monoclinic manganese aluminum silicide (Mn2Al3Si2) in Cm, #8, (0 1 0) face, t_film = 4.5 Å
functional: PBEsol
remark: doubtful
mean nearest-neighbor separation: 2.428 Å
slab thickness d between the centres of the outermost atoms: 3.438 Å
shortest interatomic distance d_min: 2.322 Å

(0 1 0) monoclinic Sn2Ge3Se4Te surface in Cm, #8, t_film = 4.1 Å
functional: HSE06
mean nearest-neighbor separation: 2.601 Å
slab thickness d between the centres of the outermost atoms: 2.506 Å
shortest interatomic distance d_min: 2.513 Å

rhombohedral titanium indium sulfide (Ti2InS) in R3m, #160, (11-20) face, t_film = 8.4 Å
functional: PBEsol
mean nearest-neighbor separation: 2.428 Å
slab thickness d between the centres of the outermost atoms: 7.481 Å
shortest interatomic distance d_min: 2.276 Å

(1 0 0) monoclinic Co-Pt-Ni compound Co3Pt2Ni4 surface in C2/m, #12, t_film = 11.4 Å
functional: PBEsol
mean nearest-neighbor separation: 2.440 Å
slab thickness d between the centres of the outermost atoms: 10.08 Å
shortest interatomic distance d_min: 2.287 Å

calcium bismuth fluoride (CaBi2F8), (100)-oriented slab, around 8 Å in thickness, indices relative to the ordered structure's axes, outermost F exchanged for Cl
functional: PBEsol
mean nearest-neighbor separation: 2.307 Å
vertical distance between the top and bottom atoms: 9.402 Å
distance from a substituent to the closest unsubstituted atom of the slab: 2.493 Å

Y-In-Bi compound YInBi2, (110)-oriented slab, thickness ≈ 9 Å, Lu substituted for the outermost Y
functional: PBEsol
mean nearest-neighbor separation: 3.154 Å
vertical distance between the top and bottom atoms: 6.030 Å
distance from a substituent to the closest unsubstituted atom of the slab: 3.130 Å

(1 0 0) orthorhombic Ti-Ta-W compound Ti3TaW4 surface in Cmm2, #35, t_film = 6.3 Å
functional: r2SCAN
mean nearest-neighbor separation: 2.599 Å
slab thickness d between the centres of the outermost atoms: 4.850 Å
shortest interatomic distance d_min: 2.551 Å

(11-20) rhombohedral Ru-Ni compound Ru5Ni2 surface in R-3m, #166, t_film = 6.6 Å
functional: r2SCAN
mean nearest-neighbor separation: 2.484 Å
slab thickness d between the centres of the outermost atoms: 5.106 Å
shortest interatomic distance d_min: 2.382 Å

(1 0 0) orthorhombic SnSi4C2Ge3 surface in Imm2, #44, t_film = 7.0 Å
functional: r2SCAN
mean nearest-neighbor separation: 2.030 Å
slab thickness d between the centres of the outermost atoms: 6.087 Å
shortest interatomic distance d_min: 1.776 Å

(1 1 0) alpha-tungsten diphosphide surface, t_film = 8.7 Å
functional: r2SCAN
mean nearest-neighbor separation: 2.370 Å
slab thickness d between the centres of the outermost atoms: 7.916 Å
shortest interatomic distance d_min: 2.179 Å

(11-20) rhombohedral Ni-Cu compound Ni3Cu surface in R-3m, #166, t_film = 7.4 Å
functional: PBEsol
mean nearest-neighbor separation: 2.375 Å
slab thickness d between the centres of the outermost atoms: 6.150 Å
shortest interatomic distance d_min: 2.340 Å

tetragonal manganese gallium germanide (MnGaGe) in I4/mmm, #139, (0 0 1) face, t_film = 17.2 Å
functional: PBEsol
mean nearest-neighbor separation: 2.530 Å
slab thickness d between the centres of the outermost atoms: 15.34 Å
shortest interatomic distance d_min: 2.478 Å